DFT results

Formula  Symmetry  experiment  Functional  Result
Na3BS3  #167  -  GGA-PBE  ΔHf -0.89 eV atom⁻¹
FeO(OH)  Fdd2  FeO(OH) (phase not stated): density 4.37 g/cm³  r2SCAN+U  density ρ 4.47 g/cm³; energy relative to the most stable decomposition products 19 meV/atom